compound & case & method & remark & ¹⁷O quadrupolar coupling constant C_Q [MHz] & quadrupolar asymmetry \\
\hline
a-InGaZnO4 model prepared by cooling at 3 K/ps & O atom (bonded to 2 In and 1 Ga; 2.60 Å from the defect) at an O vacancy holding two H (charge 0; as two H on metals; the missing O was bonded to 3 In and 1 Zn; nearest metals Zn at 1.9 Å, In at 2.2 Å, In at 2.2 Å, In at 2.3 Å and Ga at 3.1 Å) & r2SCAN & such values missed their lab check; a learned potential made the glass & 4.97 & 0.46 \\